HSE06 ΔSCF on r2SCAN geometries gives Al on Ge's site next to P on Ge's site in diamond-cubic Ge (space group Fd-3m) (at the measured lattice, charge 0, atom: Ge with 3 Ge at 2.44 to 2.45 Å and 1 Al at 2.45 Å, 2.5 Å from the defect) (remark: such values missed their lab check; one k-point can split like atoms by about 0.3 eV) a Ge 2p core-level binding energy shift from the defect-free crystal of -0.38 eV.